Calculated properties

alpha-Al2O3 (R-3c), interstitial N, charge +3, atom: N with 3 O at 1.42 to 1.46 Å and 2 Al at 2.19 to 2.29 Å, part of the defect / HSE06 ΔSCF on r2SCAN geometries (remark: such values missed their lab check; metastable, as the same atoms form a lower defect) / core-level N 1s binding-energy shift (relative to N on O's site at charge -1): 11.94 eV
a-SiO2 (4.1 OH/nm²), N atom (in C6H20AlN3; bonded to H, 2 C and Al; donating an H bond to O) of reacted Al(NMe2)3 (turned into C6H20AlN3 (with H2 from the slab, on O)), coverage = 0.69/nm2 / PBEsol ΔSCF on r2SCAN+rVV10 geometries (remark: not checked against measurements; one small patch, and a learned potential made the glass; the surface is metastable, as it has a lower form; other products may be lower) / core-level N 1s binding-energy shift (relative to N bonded to 2 C and Al in gaseous Al(NMe2)3): 2.50 eV
Mo(110)-(2×1)-O (θ = 1/2, 3-fold hollow sites), N atom (in C8H24N4Ta; bonded to 2 C and Ta; one of 3 alike) of reacted Ta(NMe2)5 (split into C8H24N4Ta (on Mo and O) and C2H6N (on Mo)), coverage = 0.89/nm2 / PBEsol ΔSCF on r2SCAN+rVV10 geometries (remark: not checked against measurements; other products may be lower; the hole is probably overscreened in this small cell) / core-level N 1s binding-energy shift (relative to N bonded to 2 C and Ta in gaseous Ta(NMe2)5, the mean over its unlike such atoms, after adding the adsorbate-free surface's work function): 0.70 eV
adsorbate-free Rh(111), N atom (bonded to N, and to 2 Rh of the surface) of intact adsorbed N2O, coverage = 1.01/nm2 / r2SCAN ΔSCF on r2SCAN+rVV10 geometries (remark: not checked against measurements; at best metastable, as a reacted form is lower) / core-level N 1s binding-energy shift (relative to N bonded to N in gaseous N2O, after adding the adsorbate-free surface's work function): -5.98 eV / initial-state part of the N 1s shift (relative to N bonded to N in gaseous N2O, after adding the adsorbate-free surface's work function): -0.36 eV / final-state (screening) part of the N 1s shift (relative to N bonded to N in gaseous N2O, after adding the adsorbate-free surface's work function): -5.62 eV
Si3N4/Si(001), N atom (bonded to 3 Si at 1.74 to 1.76 Å; 5.9 Å from the defect's centre; 0.8 Å into the amorphous Si3N4 from the interface) at a Si vacancy with added 2 H (charge 0; 4.3 Å into the Si from the interface) in a stack / r2SCAN ΔSCF on HSE06 geometries (remark: atoms' shifts narrowly missed their lab check; one small model of the interface) / core-level N 1s binding-energy shift (relative to the same atom without the defect): -0.01 eV
Si4O5N2/Si(001), N atom (bonded to 3 Si at 1.70 to 1.71 Å; 3.7 Å into the amorphous Si4O5N2 from the interface) in a stack / HSE06 ΔSCF (remark: atoms' shifts narrowly missed their lab check; one small model of the interface) / core-level N 1s binding-energy shift (relative to the mean line inside the amorphous Si4O5N2): 0.03 eV
amorphous HfO2 with 6.7 OH per nm², N atom (bonded to 2 C and Sn; one of 2 alike) of intact adsorbed Sn(NMe2)4, coverage 0.84 per nm² / PBEsol ΔSCF on r2SCAN+rVV10 geometries (remark: not checked against measurements; one small patch, and a learned potential made the glass; at best metastable, as a reacted form is lower; a bond of the surface opens) / core-level N 1s binding-energy shift (relative to N bonded to 2 C and Sn in gaseous Sn(NMe2)4): -0.90 eV
beta-Si3N4 (P63/m), Pb on Si's site, charge 0, atom: N with 3 Si at 1.76 Å, 2.9 Å from the defect / PBEsol ΔSCF on r2SCAN geometries (remark: such values missed their lab check) / core-level N 1s binding-energy shift (relative to the same site in the perfect crystal): 0.27 eV / core-level N 1s binding-energy shift (relative to the mean over N's sites in the perfect crystal): 0.37 eV
GaN, substitutional Sn impurity at the Ga site next to a H interstitial (Sn_{Ga}–H_{i}), charge 0, atom: N with 4 Ga at 1.92 to 1.97 Å, 2.3 Å from the defect / HSE06 ΔSCF on r2SCAN geometries (remark: such values missed their lab check) / core-level N 1s binding-energy shift (relative to the perfect crystal): -0.28 eV
dimerized Si(100) (2×1) with a monolayer of H, one on each dimer atom, N atom (in C6H18N3Sn; bonded to 2 C and Sn; one of 3 alike) of reacted Sn(NMe2)4 (split into C6H18N3Sn (on Si) and C2H6N (on Si)), coverage = 0.85/nm2 / PBEsol ΔSCF on r2SCAN+rVV10 geometries (remark: not checked against measurements; other products may be lower) / core-level N 1s binding-energy shift (relative to N bonded to 2 C and Sn in gaseous Sn(NMe2)4): -1.09 eV
AlN, substitutional Ti impurity at the Al site next to a H interstitial (Ti_{Al}–H_{i}), charge 0, atom: N with 3 Al at 1.87 to 1.92 Å and 1 Ti at 1.94 Å, 1.9 Å from the defect / HSE06 ΔSCF on r2SCAN geometries (remark: such values missed their lab check) / core-level N 1s binding-energy shift (relative to the perfect crystal): -0.07 eV
adsorbate-free Ru(0001), N atom (in C8H20N2Si; bonded to H, C and Si, and to Ru of the surface) of reacted SiH2(NHtBu)2 (split into C8H21N2Si (on Ru) and H (on Ru)), coverage = 0.63/nm2 / r2SCAN ΔSCF on r2SCAN+rVV10 geometries (remark: not checked against measurements; other products may be lower) / core-level N 1s binding-energy shift (relative to N bonded to H, C and Si in gaseous SiH2(NHtBu)2, after adding the adsorbate-free surface's work function): -0.05 eV / initial-state part of the N 1s shift (relative to N bonded to H, C and Si in gaseous SiH2(NHtBu)2, after adding the adsorbate-free surface's work function): 2.64 eV / final-state (screening) part of the N 1s shift (relative to N bonded to H, C and Si in gaseous SiH2(NHtBu)2, after adding the adsorbate-free surface's work function): -2.69 eV
bare (100) face of TiN, N atom (bonded to 2 C and Si, and to Ti of the surface) of intact adsorbed trimethyl(pyrrolidino)silane, coverage = 0.86/nm2 / r2SCAN ΔSCF on r2SCAN+rVV10 geometries (remark: not checked against measurements; the hole is probably overscreened in this small cell) / core-level N 1s binding-energy shift (relative to N bonded to 2 C and Si in gaseous SiMe3(NC4H8), after adding the adsorbate-free surface's work function): -0.31 eV / final-state (screening) part of the N 1s shift (relative to N bonded to 2 C and Si in gaseous SiMe3(NC4H8), after adding the adsorbate-free surface's work function): -1.86 eV
Si3N4/GaN (polar faces), N atom (bonded to 2 Si at 1.72 to 1.73 Å and 1 Ga at 1.95 Å; 1.3 Å into the amorphous Si3N4 from the interface at the Ga face (0001) of GaN) in a stack / r2SCAN ΔSCF on HSE06 geometries (remark: atoms' shifts narrowly missed their lab check; one small model of the interface; includes this model's interface dipole) / core-level N 1s binding-energy shift (relative to the mean line inside the GaN): -0.22 eV
hydroxylated anatase TiO2(001), with 4.7 terminal OH per nm², N atom (in C8H25HfN4; bonded to H, 2 C and Hf) of reacted Hf(NMe2)4 (turned into C8H25HfN4 (with H from the slab, on O and Ti)), coverage 0.78 per nm² / HSE06 ΔSCF on r2SCAN+rVV10 geometries (remark: not checked against measurements; the real surface's full reconstruction is left out; other products may be lower) / core-level N 1s binding-energy shift (relative to N bonded to 2 C and Hf in gaseous Hf(NMe2)4): 2.18 eV
a-InGaZnO4 (6.9 OH/nm²), N atom (bonded to 2 H and N; accepting an H bond from O) of intact adsorbed N2H4, coverage = 0.86/nm2 / HSE06 ΔSCF on r2SCAN+rVV10 geometries (remark: not checked against measurements; one small patch, and a learned potential made the glass; the surface is metastable, as it has a lower form) / core-level N 1s binding-energy shift (relative to N bonded to 2 H and N in gaseous N2H4): -1.06 eV